Computed values

We ran r2SCAN+rVV10 on the reaction O-SiMe2(NMe2)* + N2O → O-SiMe(NMe2)(OMe)* + N2 (oxidant's insertion; following O-H* + SiMe2(NMe2)2 → O-SiMe2(NMe2)* + HNMe2; the grafted Si is bonded to one O of the surface) on α-cristobalite SiO2(101) with 4.9 Q3 silanols (single Si-OH) per nm² (in-plane supercell area 1.63 nm²) and found that its zero-point vibrational contribution to the activation energy out of the adsorbed precursor state is -0.07 eV, its ΔZPE of the transition state relative to the separated reactants is -0.05 eV, its zero-point energy correction to the adsorption energy before reaction is 0.02 eV and its zero-point energy correction to the reaction energy from the separated reactants to the separated products is 0.01 eV.